Computed values

Q: What does r2SCAN on r2SCAN+rVV10 geometries give for a slab model of the orthorhombic Pca21 HfO₂ (001) surface (free-standing, 3 cation layers) (polarized along c, with OH⁻ and H⁺ bound to the positive and negative surfaces respectively, each at a coverage of 1 per 26 Å²) (remark: not checked against measurements; the bare film is only metastable)?
A: The energy change from the bare film (per pair of charges put on the faces, taking up H2O, negative if favorable) is -3.549 eV.

Task: estimate the ωB97M-V/C-PCM//B3LYP-D4 result for the reaction H₂O + Ti(OH)₃(OSiF₃) → SiF₃(OH) + Ti(OH)₄ in aqueous solution (1 M undissociated species in pure water, implicit solvent only) (remark: checked against only a few measurements).
Answer: Gibbs energy of reaction at 25 °C 15.9 kJ/mol

Q: What does r²SCAN give for an O atom (bonded to 2 Ga and 1 Zn; 3.42 Å from the defect) at an O vacancy with one H 2.2 Å away (charge -1; as H on metal; the missing O was bonded to 3 Ga; the metals nearest to the vacant site are Ga at 1.6 Å, Ga at 1.6 Å, Ga at 2.5 Å, Ga at 3.2 Å and Ga at 3.3 Å) in amorphous In-Ga-Zn-O (In:Ga:Zn = 1:3:2) (remark: not checked against measurements; a learned potential made the glass; metals trap two of the electrons, and in HSE06 such forms are almost never as stable as charge +1; without the cell's charged background, about 0.2 eV higher per unit of positive charge; with the core hole its sign may differ)?
A: The initial-state O 1s binding-energy shift (relative to its element's mean in the defect-free film) is -0.04 eV and the initial-state O 1s binding-energy shift (relative to the same atom without the defect) is -0.17 eV.

Task: estimate the HISS result for interstitial Si near the interface of HfO2/SiO2 on Si(001) (2.6 Å into the amorphous SiO2 from interface 1, the upper (001) face of Si against SiO2, bonded to 2 O at charge +2, bonded to 1 O + 2 Si at charge -2, Fermi level at the VBM of Si, against Si) (remark: one site in one model; not checked against measurements).
Answer: formation energy (charge +1) 2.47 eV